Calculated properties

r2SCAN+D4 gives C18H8N4O2 (C2/m) (at 2 GPa) a direction-averaged hole mass mh (harmonic mean) of 1.738 m₀.